Relaxed structures from a DFT study of Cu on In's site at the perfect screw dislocation in InP (F-43m)

They can include metastable forms and reference structures, such as a clean host or a free molecule. Learned potentials proposed many of the starting structures, and made any amorphous part.

The defect in the dipole's cell (CuIn287P288, charge +2, net moment 0.8 μB), relaxed in r2SCAN:
576
Lattice="22.1075 -20.4519 2.0873 21.4886 20.4519 -2.0897 0 0 16.707" pbc="T T T"
In 31.322 10.648 -1.03
P 14.398 9.719 -0.79
P 28.899 9.845 -0.799
In 14.39 7.163 -0.697
P 26.495 6.439 -0.599
P 21.649 9.806 -0.571
In 16.804 10.589 -0.634
In 24.057 10.679 -0.616
P 16.801 13.147 -0.603
In 26.461 14.108 -0.646
P 19.253 6.375 -0.538
In 21.657 7.25 -0.519
P 24.05 13.237 -0.546
In 19.205 14.02 -0.514
In 19.282 3.824 -0.372
P 19.181 16.575 -0.351
In 21.58 17.459 -0.331
In 17.105 0.406 -0.033
In 42.357 0.415 0.027
In 24.218 0.46 0.001
P 21.489 20.006 -0.028
P 14.774 -0.532 0.054
In 6.019 0.496 0.103
P 26.764 -3.792 0.434
In 14.7 -3.073 0.418
P 5.915 3.035 0.417
In 37.416 3.757 0.432
In 29.191 -2.964 0.549
P 34.998 2.845 0.596
P 12.348 -4.044 0.739
In 8.325 3.846 0.682
In 12.286 -6.561 0.818
P 8.328 6.414 0.79
P 31.625 -7.219 0.875
In 32.559 7.228 0.907
P 10.748 9.775 1.027
P 32.55 9.787 1.019
In 10.745 7.208 1.139
P 9.837 -7.246 1.178
In 34.013 -6.35 1.245
P 30.134 6.447 1.239
In 13.169 10.591 1.253
In 27.692 10.702 1.319
P 33.944 -3.742 1.359
P 13.232 2.889 1.386
In 30.123 3.908 1.362
P 15.616 6.336 1.426
P 27.695 13.264 1.408
P 11.153 -0.612 1.525
In 18.024 7.202 1.534
In 25.278 7.286 1.495
P 18.018 9.759 1.468
P 25.278 9.843 1.461
In 20.425 10.631 1.519
In 15.576 14.004 1.466
P 4.943 -3.784 1.637
In 36.397 -3.024 1.637
In 7.342 -2.876 1.558
In 15.628 3.778 1.591
P 22.874 6.408 1.576
P 20.416 13.188 1.573
In 22.821 14.062 1.562
P 20.5 2.966 1.746
P 27.736 3.029 1.654
In 22.896 3.854 1.741
P 22.789 16.616 1.738
P 36.186 -0.478 1.999
In 13.462 0.382 2.011
P 18.21 -0.466 2.123
P 25.462 -0.397 2.115
In 20.601 0.422 2.079
In 38.648 0.382 2.097
In 2.379 0.453 2.078
In 27.866 0.51 2.124
P 7.237 -0.355 2.17
P 20.8 -17.488 2.402
In 23.203 -16.602 2.411
P 23.121 -3.826 2.407
In 18.285 -3.016 2.396
P 15.886 -3.893 2.531
In 25.524 -2.945 2.479
P 38.633 2.922 2.493
In 4.715 3.874 2.522
P 23.178 -14.047 2.567
In 18.329 -13.257 2.602
In 25.586 -13.179 2.649
In 20.736 -9.822 2.62
P 20.733 -7.261 2.567
In 23.14 -6.386 2.581
P 15.915 -14.134 2.7
P 18.327 -10.697 2.669
P 25.586 -10.617 2.68
P 27.998 -7.185 2.737
In 15.893 -6.448 2.669
In 11.038 -3.018 2.699
In 27.993 -9.747 2.825
P 30.434 -3.768 2.753
P 9.553 3.125 2.843
In 33.745 3.746 2.808
In 13.486 -9.857 2.881
P 13.488 -7.303 2.921
In 30.419 -6.346 2.927
P 33.77 6.315 2.937
In 9.484 0.589 3.089
In 31.33 10.666 3.147
P 35.278 -7.301 3.298
In 8.626 -6.33 3.312
P 31.36 2.866 3.319
P 11.983 6.345 3.278
In 11.989 3.773 3.4
In 28.914 7.278 3.367
P 14.38 9.762 3.385
P 28.91 9.837 3.377
P 8.662 -3.757 3.512
In 14.392 7.197 3.48
In 16.795 10.605 3.539
In 26.457 14.097 3.525
In 32.774 -2.956 3.567
P 19.242 6.356 3.639
P 26.499 6.44 3.573
P 21.644 9.794 3.606
In 24.051 10.669 3.561
P 16.786 13.166 3.567
P 24.047 13.226 3.629
P 37.665 -3.89 3.688
P 16.856 2.918 3.727
In 26.509 3.89 3.739
In 21.647 7.237 3.658
In 19.195 14.032 3.663
In 3.702 -2.952 3.77
In 40.068 -3.02 3.829
P 24.117 3.001 3.84
In 19.262 3.8 3.807
P 19.163 16.588 3.825
In 21.565 17.47 3.849
Cu 31.101 0.785 4.041
P 39.98 -0.47 4.103
In 16.901 0.381 4.149
P 3.533 -0.417 4.157
P 21.831 -0.442 4.171
P 29.17 -0.356 4.204
In 35.12 0.4 4.24
In 42.376 0.417 4.155
In 5.905 0.455 4.243
In 24.211 0.455 4.157
P 21.458 20.017 4.153
P 14.463 -0.487 4.256
P 24.421 -17.453 4.481
In 19.561 -16.652 4.508
P 19.503 -3.873 4.491
In 21.9 -2.99 4.475
P 26.747 -3.788 4.612
In 14.634 -3.033 4.593
P 5.941 3.017 4.596
In 37.412 3.781 4.629
P 19.545 -14.094 4.676
P 26.799 -14.022 4.743
In 21.955 -13.215 4.66
P 21.952 -10.655 4.711
P 17.114 -7.305 4.741
P 24.359 -7.221 4.689
In 19.518 -6.429 4.652
In 29.145 -2.889 4.736
In 14.702 -13.293 4.827
In 17.113 -9.862 4.771
In 24.362 -9.783 4.755
In 26.77 -6.352 4.795
P 32.757 -0.538 4.801
P 35.001 2.907 4.834
In 29.208 -13.174 4.932
P 14.707 -10.738 4.923
P 29.206 -10.617 4.929
P 12.193 -3.777 4.889
In 8.324 3.962 4.904
In 12.229 -6.371 4.987
P 8.315 6.495 4.98
P 31.632 -7.255 5.054
In 32.539 7.204 5.073
In 31.628 -9.816 5.164
P 10.75 9.787 5.209
P 32.544 9.769 5.188
In 10.754 7.224 5.315
P 9.831 -7.218 5.359
In 34.075 -6.552 5.396
In 30.155 3.788 5.449
P 30.135 6.367 5.406
P 34.131 -4.026 5.473
In 13.17 10.594 5.467
In 27.682 10.695 5.484
P 13.214 2.826 5.596
P 15.607 6.314 5.594
P 18.014 9.755 5.636
P 25.272 9.833 5.637
P 27.677 13.251 5.585
In 7.364 -2.923 5.71
In 18.015 7.194 5.707
In 25.276 7.276 5.668
In 20.423 10.631 5.692
P 20.418 13.191 5.742
In 15.578 13.99 5.66
In 22.826 14.069 5.733
P 4.95 -3.8 5.807
In 36.487 -3.072 5.804
P 27.73 3.022 5.817
In 15.613 3.749 5.776
P 22.871 6.404 5.751
P 20.5 2.964 5.919
In 22.897 3.85 5.912
P 22.801 16.626 5.904
In 9.46 0.551 6.045
P 36.517 -0.528 6.145
P 18.209 -0.479 6.217
In 20.594 0.417 6.213
In 38.863 0.4 6.247
In 27.803 0.48 6.175
P 7.119 -0.416 6.296
P 25.411 -0.409 6.271
In 2.365 0.454 6.287
In 13.356 0.343 6.442
P 20.793 -17.491 6.568
In 23.196 -16.609 6.579
P 23.112 -3.832 6.594
In 18.269 -3.024 6.552
P 23.177 -14.053 6.74
P 15.873 -3.909 6.662
In 25.512 -2.949 6.659
P 38.669 2.925 6.661
In 4.71 3.873 6.672
In 18.329 -13.249 6.782
In 25.585 -13.182 6.826
In 20.735 -9.821 6.8
P 20.73 -7.262 6.751
In 15.887 -6.465 6.827
In 23.136 -6.39 6.762
P 15.918 -14.117 6.897
P 18.326 -10.691 6.854
P 25.578 -10.625 6.855
P 27.984 -7.216 6.909
P 30.411 -3.825 6.89
In 13.476 -9.868 7.016
In 27.991 -9.776 6.997
P 13.475 -7.31 7.015
P 32.948 -0.66 7.027
P 9.542 2.986 6.971
In 33.724 3.785 7.023
In 30.399 -6.383 7.093
In 11.041 -3.127 7.13
P 33.762 6.349 7.124
In 31.318 10.642 7.318
P 35.272 -7.299 7.548
In 8.604 -6.353 7.501
In 32.841 -3.173 7.472
P 11.969 6.336 7.45
In 28.902 7.273 7.497
P 28.899 9.829 7.537
P 11.151 -0.612 7.615
P 31.33 2.971 7.572
In 11.941 3.771 7.552
P 14.396 9.719 7.56
P 8.611 -3.794 7.725
P 26.496 6.425 7.745
In 14.391 7.162 7.655
In 16.802 10.589 7.718
In 24.054 10.68 7.735
P 16.8 13.147 7.747
In 26.458 14.11 7.703
P 19.251 6.375 7.815
In 21.656 7.249 7.832
P 21.646 9.806 7.782
P 24.047 13.238 7.808
In 19.204 14.022 7.84
P 37.67 -3.905 7.906
In 3.715 -2.936 7.938
P 16.887 2.932 7.908
In 26.518 3.87 7.908
In 40.067 -3.025 8.023
P 24.115 3 8.017
In 19.28 3.823 7.98
P 19.182 16.578 8.002
In 21.581 17.462 8.022
In 35.155 0.348 8.143
P 39.984 -0.478 8.342
P 3.617 -0.397 8.333
P 21.783 -0.435 8.347
P 28.912 -0.425 8.335
In 17.105 0.405 8.317
In 24.175 0.455 8.32
P 21.487 20.009 8.319
P 14.774 -0.534 8.405
In 42.369 0.418 8.362
In 6.019 0.496 8.457
In 31.251 0.55 8.532
In 21.876 -2.984 8.647
P 24.413 -17.449 8.655
In 19.581 -16.635 8.685
P 19.477 -3.865 8.664
In 21.963 -13.212 8.834
In 19.504 -6.423 8.829
P 26.75 -3.809 8.786
In 14.699 -3.075 8.77
P 5.915 3.035 8.77
In 37.409 3.754 8.79
P 19.556 -14.084 8.851
P 26.802 -14.021 8.92
P 21.955 -10.656 8.886
In 24.363 -9.788 8.933
P 17.097 -7.29 8.921
P 24.357 -7.23 8.866
In 29.161 -2.934 8.892
In 14.69 -13.258 9.011
In 17.102 -9.85 8.951
In 26.765 -6.365 8.968
P 35.006 2.832 8.968
In 8.325 3.845 9.036
In 29.205 -13.153 9.143
P 14.685 -10.695 9.102
P 29.211 -10.598 9.119
P 12.347 -4.047 9.092
P 8.327 6.412 9.144
P 31.632 -7.23 9.233
In 12.284 -6.565 9.169
In 31.639 -9.799 9.348
In 32.552 7.241 9.258
P 10.749 9.769 9.384
P 32.55 9.799 9.373
P 9.836 -7.251 9.529
In 10.745 7.204 9.494
In 34.036 -6.402 9.595
In 30.126 3.963 9.639
P 30.117 6.495 9.584
In 13.174 10.575 9.613
P 34.013 -3.811 9.69
P 13.233 2.889 9.741
In 27.691 10.704 9.652
P 15.616 6.337 9.78
In 25.28 7.284 9.834
P 18.017 9.761 9.823
P 25.279 9.842 9.808
P 27.695 13.266 9.753
In 15.582 13.993 9.825
In 7.34 -2.876 9.911
P 11.154 -0.612 9.879
In 15.63 3.778 9.946
P 22.875 6.407 9.926
In 18.025 7.202 9.888
In 20.425 10.632 9.873
P 20.412 13.19 9.928
In 22.819 14.064 9.916
P 4.94 -3.782 9.99
In 36.446 -3.042 9.983
P 27.748 3.019 9.993
P 20.498 2.966 10.099
In 22.895 3.852 10.087
P 22.785 16.618 10.095
P 36.289 -0.492 10.301
In 13.465 0.381 10.365
In 20.594 0.422 10.431
In 38.719 0.388 10.423
In 2.379 0.455 10.43
In 27.728 0.464 10.392
P 18.205 -0.466 10.476
P 7.234 -0.355 10.524
P 25.356 -0.416 10.452
P 20.803 -17.487 10.746
In 18.282 -3.016 10.75
In 23.205 -16.6 10.761
P 23.102 -3.838 10.758
In 25.501 -2.956 10.82
P 38.659 2.925 10.836
P 23.179 -14.045 10.919
P 20.725 -7.266 10.92
In 23.131 -6.394 10.933
P 15.884 -3.891 10.885
In 4.715 3.875 10.875
In 18.328 -13.259 10.956
In 25.586 -13.179 11.002
P 18.324 -10.699 11.022
P 25.586 -10.617 11.033
In 20.733 -9.826 10.973
In 15.892 -6.447 11.022
P 15.916 -14.135 11.056
P 28.001 -7.185 11.088
P 30.459 -3.764 11.083
In 11.039 -3.017 11.051
In 13.486 -9.852 11.234
In 27.994 -9.747 11.178
P 9.553 3.124 11.197
In 33.789 3.792 11.151
P 13.488 -7.298 11.274
In 30.421 -6.342 11.275
P 33.787 6.354 11.288
In 9.482 0.587 11.442
In 31.305 0.597 11.451
In 31.331 10.682 11.497
P 11.983 6.343 11.633
P 35.286 -7.321 11.665
In 8.626 -6.329 11.661
P 31.356 3.133 11.708
In 28.893 7.325 11.697
P 14.38 9.759 11.75
P 28.905 9.875 11.725
In 11.988 3.772 11.754
In 14.393 7.195 11.838
P 8.663 -3.755 11.864
In 32.848 -3.062 11.856
P 26.496 6.448 11.921
In 16.796 10.603 11.897
In 24.055 10.668 11.911
P 16.785 13.164 11.931
In 26.46 14.094 11.876
P 19.246 6.357 11.993
In 21.651 7.237 12.009
P 21.647 9.794 11.958
P 24.049 13.226 11.981
In 19.194 14.032 12.022
P 37.68 -3.901 12.051
In 3.699 -2.951 12.126
P 16.859 2.919 12.082
In 26.51 3.894 12.051
In 40.079 -3.02 12.188
P 24.118 3.008 12.193
In 19.266 3.8 12.162
P 19.158 16.589 12.191
In 21.561 17.471 12.209
P 39.997 -0.469 12.461
P 3.527 -0.416 12.513
P 21.812 -0.443 12.533
P 29.081 -0.336 12.486
In 16.906 0.383 12.506
In 35.317 0.389 12.529
In 42.39 0.42 12.512
In 24.18 0.464 12.511
P 21.452 20.018 12.52
P 14.467 -0.484 12.612
In 5.901 0.456 12.598
P 24.421 -17.451 12.832
P 19.501 -3.871 12.846
In 21.898 -2.991 12.829
In 19.578 -16.645 12.858
In 14.636 -3.03 12.948
P 33.015 -0.635 12.948
P 5.939 3.018 12.95
P 19.553 -14.089 13.028
In 21.961 -13.21 13.013
P 24.36 -7.218 13.039
In 19.52 -6.426 13.006
P 26.748 -3.784 12.951
In 29.143 -2.876 13.034
In 37.457 3.793 12.975
P 26.799 -14.021 13.096
P 21.955 -10.651 13.063
In 17.121 -9.853 13.124
In 24.365 -9.78 13.108
P 17.117 -7.298 13.095
In 26.77 -6.348 13.142
P 35.059 2.894 13.142
In 14.717 -13.272 13.179
P 12.195 -3.771 13.242
In 29.207 -13.174 13.286
P 14.716 -10.72 13.277
P 29.206 -10.617 13.282
In 12.232 -6.363 13.339
In 8.323 3.962 13.258
P 8.314 6.496 13.334
P 31.633 -7.256 13.404
In 32.557 7.239 13.417
In 31.627 -9.817 13.517
P 32.55 9.797 13.541
P 10.749 9.789 13.563
P 9.833 -7.206 13.712
In 10.753 7.225 13.669
In 34.081 -6.578 13.764
P 34.141 -4.055 13.84
In 30.091 3.954 13.795
P 30.121 6.49 13.761
In 13.168 10.596 13.831
In 27.682 10.701 13.845
P 27.678 13.256 13.942
P 13.214 2.826 13.951
P 15.609 6.313 13.951
In 25.278 7.28 14.019
P 18.017 9.754 13.992
P 25.274 9.835 13.991
In 20.426 10.63 14.045
In 15.573 13.991 14.023
In 7.364 -2.923 14.062
In 15.614 3.748 14.131
P 22.875 6.406 14.107
In 18.017 7.193 14.062
P 20.421 13.189 14.096
In 22.829 14.067 14.087
P 4.951 -3.802 14.16
In 36.495 -3.087 14.164
P 27.721 3.056 14.163
P 20.506 2.965 14.277
In 22.902 3.854 14.267
P 22.802 16.624 14.26
In 9.459 0.551 14.398
P 36.566 -0.538 14.519
In 27.756 0.515 14.491
P 18.215 -0.475 14.579
P 7.117 -0.416 14.649
P 25.401 -0.408 14.624
In 20.601 0.42 14.583
In 38.905 0.401 14.62
In 2.361 0.453 14.647
In 13.356 0.345 14.797
P 20.803 -17.488 14.922
In 23.203 -16.605 14.934
P 23.121 -3.826 14.947
In 18.273 -3.02 14.909
P 15.877 -3.903 15.017
In 25.525 -2.953 15.006
P 38.687 2.928 15.017
In 4.71 3.874 15.027
P 23.181 -14.049 15.094
In 18.343 -13.24 15.135
P 20.735 -7.255 15.104
In 23.142 -6.385 15.114
P 15.934 -14.106 15.245
In 25.588 -13.178 15.18
P 18.334 -10.683 15.207
P 25.58 -10.62 15.209
In 20.742 -9.814 15.154
In 15.893 -6.457 15.181
P 30.399 -3.81 15.215
P 33.003 -0.644 15.185
In 27.993 -9.77 15.35
P 27.984 -7.208 15.259
P 9.541 2.986 15.325
In 33.819 3.807 15.3
In 13.485 -9.852 15.368
P 13.479 -7.297 15.369
In 30.4 -6.377 15.437
In 11.043 -3.125 15.484
P 33.774 6.363 15.463
In 32.819 -3.162 15.797
P 11.968 6.337 15.803
P 35.265 -7.296 15.926
In 8.605 -6.349 15.856
In 31.018 0.691 15.939
P 31.353 3.149 15.866
In 11.939 3.772 15.905
In 28.898 7.295 15.889
P 11.151 -0.61 15.969
P 8.613 -3.791 16.079
P 37.651 -3.904 16.283
In 3.717 -2.939 16.292
P 16.888 2.933 16.262
In 26.512 3.89 16.262
In 40.052 -3.023 16.389
P 24.121 3.001 16.378
In 35.191 0.38 16.481
P 39.967 -0.48 16.736
P 3.618 -0.4 16.688
P 21.815 -0.428 16.714
P 28.936 -0.419 16.693
P 24.413 -17.449 17.013
In 19.595 -16.63 17.041
P 19.488 -3.858 17.019
In 21.89 -2.978 17.004
P 19.563 -14.079 17.206
In 21.969 -13.207 17.189
P 21.961 -10.649 17.241
P 24.365 -7.22 17.219
In 19.512 -6.417 17.183
P 26.803 -14.019 17.275
In 17.11 -9.844 17.303
In 24.369 -9.78 17.288
P 17.103 -7.284 17.275
In 26.774 -6.355 17.322
In 14.706 -13.245 17.356
In 29.206 -13.15 17.496
P 14.692 -10.685 17.453
P 29.212 -10.593 17.472
In 31.638 -9.791 17.7
